Simulation summary

[r2SCAN] ZrHfO₄ (No. 119): configurational energy relative to the ordered C2/m structure containing 25% unlike pairs = -1.483 meV per atom